{"compound": "V_Si near the nitrided SiO₂/4H-SiC interface on the polar faces", "system": "0.6 Å into the 4H-SiC from interface 1, the Si face, (0001), of 4H-SiC against nitrided SiO2, at a site bonded to 3 C + 1 N", "method": "HSE06", "remark": "one site in one model; a metastable level; a broken-symmetry spin state; this method missed its lab check", "thermodynamic transition level ε(-1/-2) relative to the 4H-SiC valence band maximum [eV]": 2.04, "ε(-1/-2) relative to the conduction band minimum of 4H-SiC, measured downward [eV]": 1.09, "ε(-1/-2) − E_VBM, a-SiO₂ [eV]": 4.60, "energy from the -1/-2 transition level up to the amorphous SiO₂ CBM [eV]": 2.88}